Computed values

When Ta3WCo2 (Fmm2) is calculated with HSE, the min. optical phonon freq. at Γ (imag. as negative) is 83.40 cm-1.

When MnFe (#123) is calculated with DFT-LDA, the Debye temperature Θ_D from the average sound velocity is 663.2 K.

We ran HSE on HfTa2V3C6 (#99) and found that its DOS within ~0.4 eV of E_F is 0.407 states/eV per atom.

We ran LAK on HfZr4Cu (P4/mmm) (remark: doubtful: it includes the strain energy of another functional's geometry) and found that its heat of formation is 0.02 eV atom⁻¹.

When ErAuCu4 (#216) (+2.4% biaxial (001) strain at constant perpendicular cell length) is calculated with GGA-PBEsol, the calculated energy gap is 0.00 eV.

We ran HSE on CdIn2SiO6 (#148) and found that its crystallographic density D_x is 6.833 g/cm^3, its mean NN distance is 1.910 Å, its lattice parameter along the a axis is 5.429 Å, its unit cell dimension c is 13.31 Å and its mean bond length between the In site and its 3 nearest neighbours is 2.088 Å.

We ran optPBE-vdW on CaMg3La2 (#123) and found that its volume per atom is 31.2 A^3/atom.

We ran OFR2 on ScZn2In (#123) and found that its DOS within ~0.2 eV of E_F is 0.590 states/eV per atom and its mean Fermi velocity ⟨v_F⟩ is 5.904 10⁵ m/s.

We ran HSE on MgCd3In2Bi2 (Fmmm) and found that its volume per atom is 26.1 A^3/atom.

We ran GGA-PBEsol on LaAuZn2Ga (#44) and found that its volume per atom is 19.6 A^3/atom.

When BeMg3Se4 (#160) is calculated with GGA-PBEsol, the calculated energy gap is 2.51 eV.

We ran HSE on Mg5Ag3 (Cmmm) and found that its DOS within ~0.2 eV of E_F is 0.254 states/eV per atom.

When Y3AgZn2 (#123) is calculated with HSEsol, the calculated energy gap is 0.00 eV.

When BaZn2SiSn (#107) (constrained to the BaZn2AlSn lattice) is calculated with r²SCAN, the calculated energy gap is 0.00 eV.

When AlVO4 (F-43m) is calculated with LDA+U, the calculated minimum direct band gap is 3.713 eV.

We ran r²SCAN on AgBr3 (#166) (remark: without LO-TO splitting) and found that its ω_max(Γ) is 177 cm-1.